Relaxed structures from a DFT study of C2 adsorbed on Al/Cu-terminated θ-CuAl2(101)

They can include metastable forms and reference structures, such as a clean host or a free molecule. Learned potentials proposed many of the starting structures, and made any amorphous part.

A slab (Al48C2Cu24), relaxed in rev-vdW-DF2 with the first 30 atoms held:
74
Lattice="12.0884 0 0 -3.0221 11.6434 0 0 0 20" pbc="T T F"
Al 3.979 2.763 6
Al 10.023 2.763 6
Al 0.957 6.644 6
Al 7.001 6.644 6
Al -2.065 10.525 6
Al 3.979 10.525 6
Cu 0 1.254 6.348
Cu 6.044 1.254 6.348
Cu 3.022 5.135 6.348
Cu 9.066 5.135 6.348
Cu 0 9.016 6.348
Cu 6.044 9.016 6.348
Al 0.957 3.626 6.696
Al 7.001 3.626 6.696
Al 3.979 7.507 6.696
Al 10.023 7.507 6.696
Al 0.957 11.388 6.696
Al 7.001 11.388 6.696
Al 2.065 1.235 7.896
Al 8.11 1.235 7.896
Al -0.957 5.116 7.896
Al 5.088 5.116 7.896
Al 2.065 8.997 7.896
Al 8.11 8.997 7.896
Cu 3.022 3.607 8.244
Cu 9.066 3.607 8.244
Cu 0 7.488 8.244
Cu 6.044 7.488 8.244
Cu 3.022 11.369 8.244
Cu 9.066 11.369 8.244
Al 5.077 2.093 8.597
Al 11.094 2.081 8.597
Al 2.045 5.967 8.575
Al 8.1 5.979 8.567
Al -0.977 9.842 8.581
Al 5.077 9.822 8.579
Al 3.995 7.442 9.743
Al 0.947 11.308 9.726
Al 0.969 3.567 9.755
Al 7.01 3.587 9.763
Al 10.042 7.455 9.762
Al 7.025 11.306 9.756
Cu 3.03 2.05 10.125
Cu -0.008 5.926 10.143
Cu 6.049 5.933 10.138
Cu 3.008 9.773 10.141
Cu 9.023 2.04 10.199
Cu 9.076 9.816 10.162
Al 3.977 4.477 10.407
Al 0.997 8.236 10.448
Al 7.092 0.401 10.474
Al 0.994 0.49 10.525
Al 10.044 4.386 10.495
Al 7.042 8.247 10.487
Al 11.113 2.022 11.647
Al 2.019 5.878 11.645
Al 8.095 5.891 11.646
Al 5.061 9.69 11.637
Al -1.017 9.752 11.701
Cu 9.188 0.39 12.032
Cu 0.029 4.327 12.031
Cu 3.062 8.153 12.034
Cu 9.112 8.173 12.034
Cu 3.068 0.433 12.056
Al 4.607 2.45 12.078
Cu 6.093 4.39 12.054
C 6.159 1.04 12.278
Al 1.668 2.557 12.332
Al 7.587 2.45 12.377
Al -1.346 6.393 12.361
Al 4.705 6.405 12.354
Al 7.707 10.193 12.378
C 5.054 0.346 12.48
Al 1.558 10.002 12.497

A slab (Al48C2Cu24), relaxed in rev-vdW-DF2 with the first 30 atoms held:
74
Lattice="12.0884 0 0 -3.0221 11.6434 0 0 0 20" pbc="T T F"
Al 3.979 2.763 6
Al 10.023 2.763 6
Al 0.957 6.644 6
Al 7.001 6.644 6
Al -2.065 10.525 6
Al 3.979 10.525 6
Cu 0 1.254 6.348
Cu 6.044 1.254 6.348
Cu 3.022 5.135 6.348
Cu 9.066 5.135 6.348
Cu 0 9.016 6.348
Cu 6.044 9.016 6.348
Al 0.957 3.626 6.696
Al 7.001 3.626 6.696
Al 3.979 7.507 6.696
Al 10.023 7.507 6.696
Al 0.957 11.388 6.696
Al 7.001 11.388 6.696
Al 2.065 1.235 7.896
Al 8.11 1.235 7.896
Al -0.957 5.116 7.896
Al 5.088 5.116 7.896
Al 2.065 8.997 7.896
Al 8.11 8.997 7.896
Cu 3.022 3.607 8.244
Cu 9.066 3.607 8.244
Cu 0 7.488 8.244
Cu 6.044 7.488 8.244
Cu 3.022 11.369 8.244
Cu 9.066 11.369 8.244
Al 5.056 2.07 8.61
Al 11.116 2.081 8.597
Al 2.048 5.972 8.583
Al 8.107 5.972 8.599
Al -1.003 9.85 8.595
Al 5.065 9.825 8.597
Al 0.974 3.597 9.727
Al 7.006 3.568 9.744
Al 6.991 11.34 9.747
Al 3.997 7.417 9.757
Al 10.014 7.49 9.775
Al 0.947 11.323 9.758
Cu 9.054 2.045 10.133
Cu -0.034 5.93 10.147
Cu 2.979 9.78 10.123
Cu 2.986 2.047 10.151
Cu 6.053 5.893 10.153
Cu 9.023 9.865 10.207
Al 0.899 0.557 10.536
Al 6.883 0.56 10.462
Al 4.034 4.355 10.522
Al 10.011 4.379 10.532
Al 7.039 8.225 10.49
Al 0.94 8.256 10.513
Al 2.058 5.867 11.62
Al 5.034 9.618 11.588
Al 5.047 2.038 11.744
Al 8.069 5.892 11.702
Al -1.006 9.78 11.676
Al 11.09 2.109 11.759
Cu 8.763 0.267 11.9
Cu 3.035 0.444 12.03
Cu 0.049 4.362 12.033
Cu 3.012 8.165 12.026
Cu 6.14 4.272 12.076
Cu 9.042 8.25 12.081
Al 1.728 2.614 12.333
Al 4.728 6.406 12.347
Al -1.361 6.459 12.334
Al 1.67 10.293 12.336
Al 8.106 2.808 12.396
Al 7.762 10.453 12.385
C 10.348 0.641 13.26
C 9.561 1.677 13.301

A slab (Al48C2Cu24), relaxed in rev-vdW-DF2 with the first 30 atoms held:
74
Lattice="12.0884 0 0 -3.0221 11.6434 0 0 0 20" pbc="T T F"
Al 3.979 2.763 6
Al 10.023 2.763 6
Al 0.957 6.644 6
Al 7.001 6.644 6
Al -2.065 10.525 6
Al 3.979 10.525 6
Cu 0 1.254 6.348
Cu 6.044 1.254 6.348
Cu 3.022 5.135 6.348
Cu 9.066 5.135 6.348
Cu 0 9.016 6.348
Cu 6.044 9.016 6.348
Al 0.957 3.626 6.696
Al 7.001 3.626 6.696
Al 3.979 7.507 6.696
Al 10.023 7.507 6.696
Al 0.957 11.388 6.696
Al 7.001 11.388 6.696
Al 2.065 1.235 7.896
Al 8.11 1.235 7.896
Al -0.957 5.116 7.896
Al 5.088 5.116 7.896
Al 2.065 8.997 7.896
Al 8.11 8.997 7.896
Cu 3.022 3.607 8.244
Cu 9.066 3.607 8.244
Cu 0 7.488 8.244
Cu 6.044 7.488 8.244
Cu 3.022 11.369 8.244
Cu 9.066 11.369 8.244
Al 5.068 2.078 8.581
Al 11.116 2.088 8.586
Al 2.035 5.957 8.585
Al 8.119 5.979 8.601
Al -0.989 9.831 8.606
Al 5.092 9.853 8.634
Al 6.996 3.576 9.731
Al 3.973 7.439 9.748
Al 0.96 11.33 9.73
Al 0.972 3.557 9.751
Al 10.052 7.46 9.839
Al 7.05 11.357 9.784
Cu 3.002 2.039 10.131
Cu 9.041 2.045 10.126
Cu -0.016 5.912 10.141
Cu 6.021 5.932 10.14
Cu 2.971 9.79 10.128
Cu 9.047 9.786 10.195
Al 1.002 0.411 10.548
Al 6.973 0.524 10.472
Al 10.055 4.338 10.461
Al 3.961 4.387 10.494
Al 6.993 8.264 10.512
Al 0.853 8.286 10.587
Al 5.046 2.031 11.642
Al 8.062 5.791 11.608
Al 1.993 5.87 11.641
Al 11.072 1.943 11.658
Al 4.925 9.782 11.697
Al -0.945 9.822 11.92
Cu 3.111 0.468 12.023
Cu 8.98 0.487 12.012
Cu 0.032 4.245 12.018
Cu 6.026 4.322 12.018
Cu 3 8.17 12.02
Cu 9.023 8.056 12.1
Al 1.663 2.479 12.338
Al 7.711 2.596 12.324
Al 4.647 6.394 12.34
Al 1.75 10.346 12.326
Al -1.403 6.225 12.364
Al 7.45 10.318 12.386
C -2.174 9.523 13.446
C 8.677 9.592 13.688

A slab (Al48C2Cu24), relaxed in rev-vdW-DF2 with the first 30 atoms held:
74
Lattice="12.0884 0 0 -3.0221 11.6434 0 0 0 20" pbc="T T F"
Al 3.979 2.763 6
Al 10.023 2.763 6
Al 0.957 6.644 6
Al 7.001 6.644 6
Al -2.065 10.525 6
Al 3.979 10.525 6
Cu 0 1.254 6.348
Cu 6.044 1.254 6.348
Cu 3.022 5.135 6.348
Cu 9.066 5.135 6.348
Cu 0 9.016 6.348
Cu 6.044 9.016 6.348
Al 0.957 3.626 6.696
Al 7.001 3.626 6.696
Al 3.979 7.507 6.696
Al 10.023 7.507 6.696
Al 0.957 11.388 6.696
Al 7.001 11.388 6.696
Al 2.065 1.235 7.896
Al 8.11 1.235 7.896
Al -0.957 5.116 7.896
Al 5.088 5.116 7.896
Al 2.065 8.997 7.896
Al 8.11 8.997 7.896
Cu 3.022 3.607 8.244
Cu 9.066 3.607 8.244
Cu 0 7.488 8.244
Cu 6.044 7.488 8.244
Cu 3.022 11.369 8.244
Cu 9.066 11.369 8.244
Al 5.077 2.093 8.586
Al 11.076 2.079 8.599
Al 2.034 5.963 8.573
Al 8.088 5.96 8.598
Al 5.065 9.829 8.572
Al -0.975 9.85 8.577
Al 0.947 3.559 9.743
Al 3.984 7.435 9.729
Al 10.041 7.457 9.724
Al 7.01 11.325 9.722
Al 7.01 3.568 9.791
Al 0.959 11.325 9.751
Cu 2.975 2.038 10.131
Cu -0.011 5.912 10.129
Cu 2.999 9.781 10.139
Cu 9.051 9.798 10.126
Cu 9.01 2.074 10.216
Cu 6.073 5.911 10.203
Al 7.053 0.39 10.451
Al 0.938 0.496 10.493
Al 3.991 4.368 10.52
Al 9.937 4.455 10.542
Al 7.033 8.219 10.533
Al 0.948 8.257 10.496
Al 4.986 1.907 11.57
Al 11.06 1.99 11.639
Al 2.015 5.887 11.639
Al -0.996 9.773 11.648
Al 5.046 9.678 11.653
Al 8.093 6.034 11.89
Cu 9.128 0.31 11.972
Cu 2.998 0.412 12.021
Cu 0 4.307 12.011
Cu 2.99 8.203 12.032
Cu 9.151 8.239 12.027
Cu 5.934 4.229 12.084
Al 1.617 2.493 12.341
Al -1.253 6.496 12.305
Al 4.67 6.486 12.284
Al 1.657 10.302 12.345
Al 7.568 2.101 12.405
Al 7.755 10.258 12.351
C 7.593 4.804 13.341
C 7.391 3.587 13.624

A slab (Al48C2Cu24), relaxed in rev-vdW-DF2 with the first 30 atoms held:
74
Lattice="12.0884 0 0 -3.0221 11.6434 0 0 0 20" pbc="T T F"
Al 3.979 2.763 6
Al 10.023 2.763 6
Al 0.957 6.644 6
Al 7.001 6.644 6
Al -2.065 10.525 6
Al 3.979 10.525 6
Cu 0 1.254 6.348
Cu 6.044 1.254 6.348
Cu 3.022 5.135 6.348
Cu 9.066 5.135 6.348
Cu 0 9.016 6.348
Cu 6.044 9.016 6.348
Al 0.957 3.626 6.696
Al 7.001 3.626 6.696
Al 3.979 7.507 6.696
Al 10.023 7.507 6.696
Al 0.957 11.388 6.696
Al 7.001 11.388 6.696
Al 2.065 1.235 7.896
Al 8.11 1.235 7.896
Al -0.957 5.116 7.896
Al 5.088 5.116 7.896
Al 2.065 8.997 7.896
Al 8.11 8.997 7.896
Cu 3.022 3.607 8.244
Cu 9.066 3.607 8.244
Cu 0 7.488 8.244
Cu 6.044 7.488 8.244
Cu 3.022 11.369 8.244
Cu 9.066 11.369 8.244
Al 5.061 2.065 8.605
Al 11.127 2.074 8.577
Al 2.037 5.962 8.606
Al 8.082 5.965 8.6
Al -0.972 9.851 8.579
Al 5.059 9.854 8.585
Al 9.997 7.461 9.744
Al 0.958 11.332 9.744
Al 7.001 11.338 9.727
Al 0.969 3.567 9.777
Al 6.966 3.573 9.751
Al 3.996 7.463 9.764
Cu 3.002 2.032 10.141
Cu 9.067 2.047 10.129
Cu -0.049 5.914 10.144
Cu 2.994 9.809 10.139
Cu 9.052 9.813 10.142
Cu 6.036 5.924 10.168
Al 1.026 0.456 10.473
Al 7.004 0.528 10.507
Al 3.908 4.389 10.487
Al 10.016 4.369 10.477
Al 0.938 8.27 10.509
Al 6.985 8.321 10.473
Al 11.127 1.862 11.615
Al 5.064 1.962 11.668
Al 1.971 5.909 11.675
Al -1.006 9.75 11.693
Al 5.019 9.797 11.66
Cu 3.059 0.397 12.033
Cu 9.046 0.498 12.037
Cu 5.859 4.266 12.02
Cu 3.041 8.201 12.025
Cu 9.022 8.263 12.043
Cu 0.022 4.199 12.113
Al 7.7 6.136 12.108
Al 1.722 2.478 12.346
Al 7.929 2.879 12.292
Al -1.097 6.816 12.308
Al 1.7 10.301 12.338
Al 7.681 10.354 12.326
C 9.057 4.663 12.409
Al 4.649 6.411 12.362
C 10.359 4.819 12.629
